ThCuSbO (P4/nmm) by HSE => DOS within ~0.2 eV of E_F 0.024 states/eV per atom
ZnTiGa2 (P4/mmm) by r²SCAN => DOS within ~0.2 eV of E_F 0.258 states/eV per atom, avg. Fermi velocity v_F 7.317 10⁵ m/s, Voigt–Reuss–Hill shear modulus 75.36 GPa, aggregate Young's modulus Y (VRH) 186.1 GPa, single-crystal elastic constant C11 217.7 GPa, single-crystal elastic constant C12 63.84 GPa
Ru3Ni (I4/mmm), at a pressure of 2 GPa by rMS-RPBEl => DOS within ~0.2 eV of E_F 1.297 states/eV per atom, avg. Fermi velocity v_F 3.378 10⁵ m/s
NbRh2Zn (I4/mmm), +3.6% shear deformation between [001] and [110] by LDA => DOS within ~0.2 eV of E_F 0.383 states/eV per atom, avg. Fermi velocity v_F 5.459 10⁵ m/s